Simulation summary

| Compound | System | Functional | Remark | Smallest bond length d(O–Al) [Å] | Longest O–Al bond [Å] | O(surface)-Zr(adsorbate) bond distance [Å] | H···A hydrogen-bond length (accepted from O) [Å] |
|---|---|---|---|---|---|---|---|
| hydroxylated α-Al2O3(0001) (15.3 bridging OH/nm²) | surface O atom (bonded to 2 Al, and to Zr of the adsorbate; accepting an H bond from O; level with the adsorbate-free surface's top heavy atom) beside the adsorbed product of the step O-H* + ZrCl4 → O-ZrCl3* + HCl, 0.73 nm⁻² coverage | r2SCAN+rVV10 | the product may have lower forms | 1.84 | 1.96 | 1.98 | 2.24 |